Computed values

crystal & symmetry & method & result \\
\hline
14H-SiC & P3m1 & HSE06 & electron Fermi-surface complexity factor calculated with the HSE06 hybrid functional 3.5; HSE06 electron effective mass along the lightest direction 0.33 mₑ; HSE06 minimum direct CB1–CB2 splitting near the CBM 0.10 eV; assured HSE06 conduction-band complexity factor 3.5; assured m*_DOS,e (HSE06) 1.15 mₑ; minimum vertical separation between the two lowest conduction bands near the CBM (HSE06, up to 5 eV) 0.10 eV \\
Sc2TiO5 & Cmc21 & r2SCAN & flatness of the minimum-surface-energy crystal shape 1.202; area fraction of the dominant facet family in the Wulff shape 46 %; weighted surface energy of the Wulff shape 1.00 J/m²; degree of sphericity of the equilibrium crystal habit 0.86 \\
tetragonal Ba3Cl2Ho2O5 & I4/mmm & r2SCAN & density 6.15 g/cc; E_hull (compound itself excluded from the hull) -4 meV/atom \\
walstromite (BaCa2O9Si3) & - & r2SCAN+U, scaled to measurement & r²SCAN+U emission energy E_em of Mn²⁺ 2.14 eV \\